compound & symmetry & system & theory & remark & result \\
\hline
As2S3 & P-1 & - & HSE06+D3 & - & magnetic moment per atom 0.00 μ_B/atom \\
dysprosium selenide (Dy$_{3}$Se$_{2}$) & R-3m, rhombohedral & (01-15) face & RPBE & - & adsorption energy of atomic hydrogen at the GGA-RPBE level -1.10 eV \\
lanthanum yttrium oxide (La$_{2}$Y$_{2}$O) & P4/mmm, tetragonal & - & r2SCAN & - & magnetic moment per atom 0.17 μ_B/atom \\
Sr4Pd5Zn3 & P-6m2 & interstitial O & r2SCAN & - & E$_{b}$ of one added O atom 3.30 eV; relaxation volume of one O interstitial 9.6 Å^3; net cell magnetic moment change ΔM for one added O atom 0.00 μB \\
Sr5La6Nb4O24 & I41/a & - & HSE06 & - & magnetic moment per atom 0.00 μ_B/atom \\
Mg$_{7}$Mn(O$_{2}$)$_{8}$ & R-3, rhombohedral & - & r2SCAN & the magnetic order is undecided & max. atomic moment 4.16 μB; J$_{s}$ 0.25 T; lowest energy among non-FM spin configurations, referenced to FM -1 meV per magnetic atom \\
sodium calcium vanadium nitride (NaCa$_{3}$VN$_{4}$) & P-1, triclinic & - & HSE06 & - & calculated lowest direct bandgap 2.97 eV \\
Co$_{8}$Ga intermetallic & I4/mmm, tetragonal & Br$_{i}$ center & r2SCAN & - & relaxation volume of one Br interstitial 26.0 Å^3; net cell magnetic moment change ΔM for one added Br atom -0.58 μB \\